Computed values

isolated Ru adatom on Ru(0001) with 0.25 ML of Sn substituted into the surface layer by RPBE (remark: the same calculation in r2SCAN+rVV10 missed its lab check on metal adatoms; functionals disagree on its spin; the added element's arrangement is assumed) => energy change on adsorbing an isolated atom on the surface (negative if bound) -4.338 eV
silicon adatom on copper (111) by r²SCAN+rVV10 (remark: not checked against measurements) => energy change on adsorbing an isolated atom on the surface (negative if bound) -4.114 eV